Computed values

crystal; case; functional; remark; result
the aqueous oxidation of the Si-C bond of Si(OH)F2-CH2SiH3 (a cluster model of SiC or SiCO) by H2SO5; 3 further explicit waters, etchant at 1 mol/L, its parts already together, multistep oxidation; ωB97M-V/SMD//B3LYP-D4; this method missed its lab check; "Gibbs energy change ΔG for forming the prereaction complex from the separated reactants at 25 °C 20.6 kJ/mol; G_rel of the intermediate (adduct, 25 °C, separated reactants as reference) 67.1 kJ/mol; free energy of the product complex with respect to the isolated reactants at 25 °C -302.8 kJ/mol"
rhombohedral AlLaO3; Al-site Cu (Cu_Al), net spin 1 μB at charge +1 and 2 μB at charge 0; r2SCAN; this method missed its lab check; "transition level ε(0/+1) measured from the VBM 0.08 eV; transition level ε(0/+1) measured down from the CBM 4.31 eV"